Relaxed structures from a DFT study of these cases:
- an N dangling bond (backed by two Si) with added F near the interface of Si3N4 on Si(001)
- an N dangling bond (backed by two Si) near the interface of Si3N4 on Si(001)

They can include metastable forms and reference structures, such as a clean host or a free molecule. Learned potentials proposed many of the starting structures, and made any amorphous part.

A periodic cell (FH17N72Si163), relaxed in r2SCAN:
253
Lattice="11.5491 0 0 0 11.5491 0 0.5542 0.4135 28.1478" pbc="T T T"
N 6.854 3.533 0.029
Si 6.562 8.953 0.044
N 11.396 5.024 0.086
N 6.554 10.641 0.121
H 0.1 5.989 0.259
N 4.031 3.931 0.466
N 4.154 0.223 0.572
Si 9.71 0.461 0.793
Si 9.921 4.557 0.982
Si 9.717 8.47 0.974
Si 2.472 3.458 1.144
Si 5.634 3.799 1.215
Si 2.546 11.519 1.236
Si 2.813 7.725 1.326
Si 5.644 11.416 1.411
Si 5.209 7.836 1.545
Si 9.966 2.369 2.218
Si 2.123 5.664 2.343
Si 9.77 6.391 2.377
Si 5.882 5.809 2.508
Si 9.63 10.209 2.484
Si 5.99 1.918 2.577
Si 2.163 9.638 2.575
Si 2.264 1.804 2.705
Si 5.716 9.68 2.929
Si 8.034 2.162 3.725
Si 0.184 6.058 3.702
Si 0.199 2.148 3.79
Si 7.872 6.051 3.77
Si 0.099 9.885 3.767
Si 3.964 5.772 3.888
Si 7.824 9.85 3.952
Si 4.143 1.931 4.055
Si 3.839 9.735 4.219
Si 0.183 4.11 5.11
Si 7.93 4.08 5.116
Si 0.168 7.928 5.143
Si 0.165 0.224 5.195
Si 7.893 0.271 5.226
Si 7.853 7.887 5.24
Si 4.047 3.928 5.301
Si 3.95 7.701 5.318
Si 4.005 0.123 5.493
Si 9.829 4.06 6.516
Si 9.81 0.18 6.601
Si 2.064 4.032 6.564
Si 6.021 4.032 6.56
Si 2.023 7.848 6.614
Si 5.932 7.84 6.599
Si 9.81 7.861 6.552
Si 2.013 0.203 6.689
Si 6.013 0.187 6.684
Si 9.815 2.152 7.916
Si 9.816 5.95 7.935
Si 5.98 2.148 7.979
Si 2.041 2.154 7.986
Si 2.058 5.933 7.96
Si 5.972 5.933 7.957
Si 2.07 9.769 7.975
Si 5.974 9.757 7.974
Si 9.808 9.77 7.951
Si 4.012 2.155 9.293
Si 7.913 2.151 9.315
Si 11.689 2.152 9.349
Si 7.892 5.95 9.31
Si 11.715 5.934 9.337
Si 4.014 5.958 9.285
Si 7.888 9.741 9.339
Si 4.022 9.777 9.305
Si 11.719 9.747 9.351
Si 4.021 0.187 10.595
Si 7.897 0.185 10.603
Si 11.72 0.177 10.626
Si 4.007 4.071 10.678
Si 7.887 4.067 10.712
Si 11.721 4.063 10.742
Si 4.023 7.849 10.696
Si 7.88 7.82 10.737
Si 11.733 7.819 10.745
Si 5.955 0.223 11.921
Si 2.108 0.207 11.957
Si 5.923 4.083 12.04
Si 9.804 11.674 11.968
Si 2.12 4.083 12.092
Si 9.803 4.073 12.09
Si 2.127 7.833 12.117
Si 5.927 7.832 12.098
Si 9.804 7.786 12.107
Si 2.155 2.108 13.35
Si 5.893 2.125 13.312
Si 9.814 2.062 13.267
Si 2.086 9.855 13.327
Si 5.992 9.872 13.278
Si 9.806 9.76 13.355
Si 2.151 5.934 13.596
Si 5.889 5.914 13.552
Si 9.81 5.92 13.591
Si 7.864 2.016 14.532
Si 11.738 2.036 14.592
Si 4.061 10.019 14.569
Si 7.877 9.742 14.685
Si 11.722 9.778 14.711
Si 4.036 2.198 14.787
Si 7.816 5.848 14.912
Si 11.774 5.926 14.98
Si 4.038 5.928 15.107
Si 7.886 11.721 15.941
Si 4.135 8.219 15.971
Si 11.679 11.731 16.007
Si 4.05 0.28 16.115
Si 7.87 3.746 16.067
Si 11.724 3.801 16.103
Si 7.774 7.863 16.146
Si 11.85 7.974 16.24
Si 4.008 3.817 16.564
H 9.611 9.759 17.164
Si 9.739 0.701 17.279
Si 9.793 3.195 17.29
Si 9.749 8.265 17.305
Si 2.37 8.666 17.389
Si 6.058 11.708 17.394
Si 2.036 11.785 17.381
Si 5.915 8.531 17.473
Si 6.181 3.235 17.639
Si 1.83 3.33 17.727
N 6.089 10.136 18.186
N 2.139 10.244 18.242
N 1.69 1.648 18.463
N 6.301 1.564 18.454
N 2.775 7.425 18.549
N 5.66 7.378 18.748
H 6.379 6.659 18.801
N 9.771 4.08 18.854
N 6.631 4.367 18.931
H 11.596 7.167 18.918
H 6.825 10.094 18.902
N 1.334 4.514 18.956
Si 9.987 11.045 19.326
N 4.009 5.098 19.439
Si 4.185 6.827 19.414
N 11.183 9.784 19.401
Si 1.368 7.334 19.554
Si 9.852 8.638 19.615
Si 8.2 4.119 19.692
Si 11.309 4.24 19.75
Si 1.282 10.126 19.773
Si 0.884 1.358 20.021
F 9.771 1.683 20.029
N 8.794 10.03 20.09
Si 6.392 1.701 20.217
Si 5.354 4.28 20.181
N 10.81 0.678 20.252
Si 2.466 4.896 20.272
N 0.448 2.874 20.617
N 1.682 8.732 20.557
N 5.036 2.68 20.665
N 7.702 2.729 20.662
N 1.748 6.334 20.834
N 1.636 11.514 20.791
H 4.012 10.231 20.885
N 9.327 7.741 21.006
H 6.165 8.691 21.002
N 8.388 5.088 21.115
N 4.172 7.154 21.194
N 10.959 5.039 21.271
N 5.99 0.566 21.501
Si 2.601 7.715 21.546
H 6.519 5.741 21.609
Si 8.382 9.21 21.59
N 5.772 5.057 21.67
Si 9.621 6.139 21.706
N 6.654 9.233 21.713
N 3.076 4.359 21.816
N 4.008 10.38 21.896
Si 11.221 3.439 22.024
Si 8.262 3.623 22.023
Si 4.869 1.791 22.146
Si 4.287 5.68 22.217
Si 2.668 11.451 22.243
Si 5.721 10.572 22.287
N 3.159 1.559 22.371
N 9.745 2.8 22.408
H 11.609 8.778 22.509
Si 2.491 3.092 22.84
H 11.021 11.587 22.801
N 11.319 7.975 23.055
N 2.424 8.069 23.13
N 0.804 3.011 23.199
N 8.979 9.54 23.227
N 9.313 6.412 23.441
N 7.963 3.821 23.741
N 5.431 2.027 23.807
Si 9.829 8.084 23.838
N 2.101 10.823 23.813
N 10.895 11.525 23.812
N 8.217 0.945 23.863
Si 9.082 2.426 23.921
N 4.222 5.932 23.919
Si 1.111 7.422 23.94
N 6.06 10.815 24
N 1.359 5.778 24.084
H 4.45 7.918 24.239
Si 9.23 11.085 24.178
Si 2.677 9.235 24.333
Si 6.583 0.879 24.44
N 3.071 3.518 24.375
H 0.592 5.259 24.5
Si 8.395 5.332 24.498
Si 2.824 5.193 24.744
N 4.312 8.811 24.703
Si 11.969 2.732 24.831
Si 0.801 11.533 24.774
N 7.044 6.307 24.894
Si 5.499 5.632 25.022
N 10.264 2.506 25.085
Si 4.461 2.789 25.064
N 1.412 8.421 25.339
Si 5.566 9.766 25.289
N 1.289 1.481 25.529
N 10.102 8.397 25.562
N 5.235 4.13 25.791
N 11.947 4.077 25.892
N 8.812 10.836 25.856
N 9.12 4.891 26.028
N 11.892 10.707 26.147
N 6.572 1.007 26.185
N 3.92 1.725 26.311
Si 10.309 3.723 26.257
N 6.985 8.84 26.288
Si 11.668 9.03 26.269
Si 8.824 9.226 26.359
N 2.811 5.332 26.485
Si 6.766 7.076 26.452
N 4.749 10.577 26.519
N 5.193 6.51 26.575
Si 2.301 1.714 26.936
Si 5.034 0.632 26.998
H 4.042 10.032 26.994
Si 8 11.94 27.027
Si 4.438 5.055 27.071
Si 1.412 4.569 27.152
H 10.278 3.265 27.645
Si 8.581 5.086 27.692
N 7.787 6.585 27.7
Si 11.997 11.075 27.824
N 9.031 1.333 27.898
N 2.052 3.178 27.936
H 2.987 8.324 28.043
N 11.606 9.246 28.035
N 2.036 11.881 27.994
H 7.747 2.979 28.118
H 8.384 7.315 28.08
N 8.844 9.004 28.069

A periodic cell (FH17N72Si163), relaxed in HSE06:
253
Lattice="11.5491 0 0 0 11.5491 0 0.5542 0.4135 28.1478" pbc="T T T"
N 6.86 3.532 0.038
Si 6.554 8.945 0.032
N 11.405 5.003 0.105
N 6.542 10.632 0.118
H 0.085 5.978 0.249
N 4.037 3.937 0.469
N 4.149 0.22 0.572
Si 9.702 0.453 0.797
Si 9.922 4.547 0.985
Si 9.713 8.472 0.965
Si 2.482 3.459 1.144
Si 5.637 3.8 1.217
Si 2.543 11.519 1.235
Si 2.819 7.723 1.348
Si 5.637 11.409 1.409
Si 5.212 7.832 1.557
Si 9.961 2.362 2.219
Si 2.127 5.658 2.348
Si 9.774 6.388 2.373
Si 5.886 5.806 2.513
Si 9.632 10.205 2.484
Si 5.986 1.913 2.576
Si 2.168 9.641 2.584
Si 2.266 1.804 2.706
Si 5.716 9.679 2.933
Si 8.032 2.158 3.725
Si 0.187 6.055 3.703
Si 0.198 2.146 3.788
Si 7.877 6.049 3.772
Si 0.101 9.883 3.769
Si 3.967 5.771 3.89
Si 7.826 9.849 3.954
Si 4.144 1.93 4.058
Si 3.842 9.738 4.226
Si 0.183 4.108 5.11
Si 7.931 4.077 5.116
Si 0.171 7.926 5.142
Si 0.166 0.223 5.195
Si 7.895 0.27 5.227
Si 7.856 7.886 5.241
Si 4.048 3.927 5.303
Si 3.952 7.7 5.317
Si 4.007 0.125 5.499
Si 9.829 4.058 6.517
Si 9.811 0.18 6.602
Si 2.064 4.032 6.563
Si 6.023 4.032 6.56
Si 2.025 7.848 6.614
Si 5.933 7.84 6.598
Si 9.813 7.859 6.553
Si 2.013 0.204 6.69
Si 6.016 0.187 6.687
Si 9.816 2.151 7.917
Si 9.817 5.949 7.935
Si 5.982 2.148 7.981
Si 2.041 2.155 7.987
Si 2.058 5.933 7.96
Si 5.973 5.933 7.957
Si 2.071 9.769 7.975
Si 5.976 9.757 7.974
Si 9.81 9.768 7.951
Si 4.013 2.156 9.294
Si 7.914 2.152 9.317
Si 7.893 5.95 9.311
Si 11.715 5.934 9.337
Si 4.015 5.959 9.284
Si 7.889 9.74 9.34
Si 4.023 9.776 9.305
Si 11.689 2.153 9.35
Si 11.72 9.747 9.352
Si 4.022 0.187 10.595
Si 7.897 0.185 10.603
Si 11.72 0.177 10.626
Si 4.008 4.072 10.678
Si 7.888 4.068 10.713
Si 11.722 4.063 10.742
Si 4.024 7.849 10.696
Si 7.88 7.82 10.739
Si 11.733 7.819 10.746
Si 5.956 0.223 11.921
Si 2.109 0.207 11.956
Si 5.924 4.084 12.041
Si 9.804 11.675 11.968
Si 2.121 4.083 12.091
Si 9.803 4.075 12.091
Si 2.128 7.832 12.117
Si 5.927 7.831 12.099
Si 9.803 7.786 12.108
Si 2.155 2.109 13.348
Si 5.893 2.125 13.312
Si 9.815 2.063 13.267
Si 2.086 9.856 13.326
Si 5.993 9.872 13.278
Si 9.805 9.762 13.356
Si 2.151 5.933 13.595
Si 5.89 5.913 13.554
Si 9.81 5.921 13.593
Si 7.864 2.019 14.531
Si 11.738 2.038 14.591
Si 4.061 10.018 14.566
Si 7.877 9.744 14.687
Si 11.721 9.78 14.709
Si 4.035 2.196 14.786
Si 7.817 5.848 14.916
Si 11.774 5.927 14.98
Si 4.037 5.923 15.107
Si 7.883 11.727 15.939
Si 4.132 8.217 15.968
Si 11.679 11.733 16.003
Si 4.049 0.279 16.114
Si 7.866 3.744 16.07
Si 11.724 3.801 16.103
Si 7.776 7.867 16.148
Si 11.851 7.978 16.239
Si 4.006 3.813 16.563
H 9.617 9.779 17.161
Si 9.739 0.702 17.27
Si 9.792 3.192 17.29
Si 9.754 8.281 17.303
Si 2.367 8.671 17.387
Si 6.056 11.71 17.393
Si 2.033 11.787 17.38
Si 5.91 8.533 17.468
Si 6.177 3.228 17.645
Si 1.829 3.326 17.728
N 6.097 10.137 18.174
N 2.137 10.246 18.238
N 1.69 1.648 18.459
N 6.294 1.565 18.458
N 2.773 7.426 18.543
N 5.648 7.38 18.741
H 6.37 6.669 18.804
N 9.771 4.074 18.852
N 6.629 4.361 18.933
H 11.597 7.179 18.899
H 6.833 10.093 18.886
N 1.333 4.51 18.956
Si 9.996 11.037 19.312
N 4.007 5.096 19.436
Si 4.177 6.826 19.412
N 11.19 9.781 19.396
Si 1.368 7.337 19.545
Si 9.86 8.637 19.616
Si 8.2 4.114 19.692
Si 11.309 4.234 19.75
Si 1.287 10.128 19.769
Si 0.887 1.357 20.016
F 9.807 1.69 20.003
N 8.808 10.026 20.086
N 10.805 0.694 20.216
Si 6.39 1.711 20.22
Si 5.353 4.282 20.184
Si 2.465 4.898 20.268
N 1.683 8.731 20.55
N 0.456 2.873 20.62
N 5.037 2.685 20.674
N 7.707 2.728 20.662
N 1.743 6.335 20.826
N 1.637 11.515 20.787
H 4.01 10.228 20.897
N 9.331 7.743 21.007
H 6.173 8.705 21.004
N 8.389 5.087 21.113
N 4.165 7.15 21.19
N 10.955 5.033 21.27
N 5.99 0.577 21.506
Si 2.595 7.711 21.541
H 6.522 5.738 21.607
Si 8.39 9.214 21.587
N 5.771 5.063 21.667
Si 9.62 6.139 21.708
N 6.663 9.252 21.707
N 3.075 4.364 21.813
N 4.012 10.392 21.902
Si 11.222 3.438 22.023
Si 8.27 3.623 22.021
Si 4.87 1.793 22.152
Si 4.283 5.678 22.211
Si 2.668 11.458 22.24
Si 5.725 10.584 22.29
N 3.159 1.565 22.368
N 9.747 2.793 22.404
H 11.609 8.747 22.493
Si 2.491 3.097 22.837
H 11.014 11.594 22.81
N 11.317 7.957 23.053
N 2.418 8.071 23.125
N 0.806 3.02 23.2
N 8.987 9.544 23.223
N 9.301 6.417 23.439
N 7.975 3.821 23.736
N 5.429 2.023 23.813
Si 9.827 8.085 23.831
N 2.092 10.831 23.804
N 10.888 11.536 23.818
N 8.218 0.948 23.875
Si 9.089 2.427 23.92
N 4.222 5.93 23.915
Si 1.112 7.42 23.942
N 6.065 10.814 24.003
N 1.367 5.78 24.1
H 4.433 7.925 24.248
Si 9.227 11.085 24.183
Si 2.668 9.245 24.321
Si 6.583 0.877 24.446
N 3.07 3.514 24.375
H 0.606 5.263 24.528
Si 8.396 5.331 24.498
Si 2.832 5.189 24.749
N 4.301 8.823 24.7
Si 11.977 2.74 24.832
Si 0.798 11.542 24.773
N 7.042 6.296 24.9
Si 5.494 5.63 25.022
N 10.272 2.52 25.08
Si 4.457 2.782 25.067
N 1.403 8.434 25.328
Si 5.562 9.767 25.288
N 1.29 1.485 25.531
N 10.098 8.405 25.554
N 5.225 4.129 25.789
N 11.951 4.079 25.898
N 8.801 10.832 25.856
N 9.123 4.895 26.029
N 11.89 10.716 26.145
N 6.569 1.003 26.188
N 3.92 1.717 26.312
Si 10.312 3.728 26.259
N 6.981 8.834 26.288
Si 11.66 9.042 26.258
Si 8.818 9.223 26.356
N 2.813 5.328 26.489
Si 6.764 7.068 26.453
N 4.753 10.57 26.524
N 5.19 6.505 26.57
Si 2.304 1.711 26.939
Si 5.035 0.624 27.001
H 4.037 10.029 26.986
Si 7.993 11.933 27.032
Si 4.437 5.05 27.071
Si 1.419 4.562 27.16
H 10.267 3.254 27.645
Si 8.581 5.085 27.692
N 7.782 6.583 27.705
Si 11.99 11.077 27.822
N 9.023 1.32 27.905
N 2.064 3.174 27.94
N 11.595 9.255 28.023
N 2.027 11.883 27.999
H 7.752 2.98 28.127
H 8.379 7.316 28.075
H 2.994 8.322 28.067
N 8.837 8.998 28.064
